Crystal & Symmetry & Case & Method & Remark & Result \\
\hline
Ir$_2$RhCo$_4$Ni & P4/mmm & - & LDA & - & N(E) within ~0.4 eV of E$_F$ 1.697 states/eV per atom; spin polarization ratio near the Fermi energy -9.48 %; maximum local spin moment 1.148 Bohr magnetons \\
AgMnSe$_2$ & P-3m1 & - & r2SCAN+rVV10 & - & N(E) within ~0.4 eV of E$_F$ 0.368 states/eV per atom; spin polarization ratio near the Fermi energy 92.12 %; maximum local spin moment 4.148 Bohr magnetons \\
W$_2$TiMoTe$_8$ & Pmm2 & Sb at the Ti position, site fraction 1/4 & r2SCAN+rVV10 & - & N(E) within ~0.4 eV of E$_F$ 0.345 states/eV per atom \\
NbMn$_4$P$_2$ & P4$_2$/mnm & - & r2SCAN & - & N(E) within ~0.4 eV of E$_F$ 0.913 states/eV per atom \\
PbSi$_3$ & P-4m2 & Ga at the Pb position, site fraction 1/8 & LAK & - & N(E) within ~0.4 eV of E$_F$ 0.190 states/eV per atom \\
SnCo$_3$Ge$_2$ & P6/mmm & - & r2SCAN & - & N(E) within ~0.4 eV of E$_F$ 0.438 states/eV per atom \\
Mg$_2$AuIn & P4/mmm & neutral B in an interstitial position, supercell size: 32 atoms & r2SCAN & - & N(E) within ~0.4 eV of E$_F$ 0.318 states/eV per atom \\
MnFe$_5$Ni$_6$ & C2/m & - & r2SCAN & - & N(E) within ~0.4 eV of E$_F$ 0.650 states/eV per atom; spin polarization ratio near the Fermi energy -56.86 %; maximum local spin moment 3.588 Bohr magnetons \\
Fe$_5$Pt$_2$Ni & Pbam & neutral Fe vacancy defect (site 3 of 3), supercell size: 32 atoms & HISS & - & N(E) within ~0.4 eV of E$_F$ 0.265 states/eV per atom; spin polarization ratio near the Fermi energy -39.04 %; M$_{tot}$ per cell 65.82 Bohr magnetons; maximum local spin moment 3.421 Bohr magnetons \\
TiIr$_2$Ga & I4/mmm & - & SOGGA & - & N(E) within ~0.4 eV of E$_F$ 0.277 states/eV per atom \\
MgSc2Zn & P4mm & neutral Mg vacancy, 32-atom cell & HSE06 & - & N(E) within ~0.4 eV of E$_F$ 0.728 states/eV per atom \\
L12 NbRu$_3$ & - & Ag at the Nb position, site fraction 1/8 & PBEsol & - & N(E) within ~0.4 eV of E$_F$ 1.121 states/eV per atom \\
Pd4Ag & R-3m & neutral Pd vacancy (next to 12 Pd), 35-atom cell & PBEsol & - & N(E) within ~0.4 eV of E$_F$ 1.340 states/eV per atom \\
MoRu2Ni2 & Fmm2 & - & MS2 & - & N(E) within ~0.4 eV of E$_F$ 1.185 states/eV per atom \\
LaCuAuGe$_2$ & I-4m2 & - & r2SCAN-L & - & N(E) within ~0.4 eV of E$_F$ 0.279 states/eV per atom \\
Y$_4$InS$_2$ & P2$_1$/m & neutral S interstitial, supercell size: 28 atoms & PBEsol & - & N(E) within ~0.4 eV of E$_F$ 0.585 states/eV per atom \\
Hf$_2$V$_3$Pt & R-3m & Zn at the Pt position, site fraction 1/4 & vdW-DF2 & - & N(E) within ~0.4 eV of E$_F$ 1.020 states/eV per atom \\
ScAu$_4$ & C2/m & - & HISS & doubtful: the average over energy may be far from the value at the Fermi level itself, and can even change the other way & N(E) within ~0.4 eV of E$_F$ 0.220 states/eV per atom \\
TaMoRuCoRh$_4$ & Amm2 & - & HSE06 & - & N(E) within ~0.4 eV of E$_F$ 0.462 states/eV per atom; E$_{mix}$ (ref. TaMoRuCo$_5$ and TaMoRuRh$_5$, both Amm2) 18.34 meV/atom \\
Sr$_2$Ni$_2$As$_2$N & C2/m & Ge at the As position, site fraction 1/8 & PBEsol & - & N(E) within ~0.4 eV of E$_F$ 0.593 states/eV per atom \\
SnSiGe2 & P3m1 & - & PBEsol+D3(BJ) & - & N(E) within ~0.4 eV of E$_F$ 0.106 states/eV per atom \\
Ti$_3$WGeSi$_7$ & P2 & neutral Ti vacancy defect (next to 10 Si, 2 Ti and 2 W), supercell size: 36 atoms & HSE06 & - & N(E) within ~0.4 eV of E$_F$ 0.261 states/eV per atom \\
ordered Ag$_3$Ga$_{0.5}$Al$_{0.5}$ & P4/mmm & Li at the Ag position (next to 8 Ag and 4 Ga), site fraction 1/24 & r2SCAN+D3(BJ) & - & N(E) within ~0.4 eV of E$_F$ 0.276 states/eV per atom \\
HfPd$_9$Bi$_2$ & P4/mmm & neutral Pd vacancy defect (site 4 of 4), supercell size: 24 atoms & r2SCAN & - & N(E) within ~0.4 eV of E$_F$ 0.477 states/eV per atom \\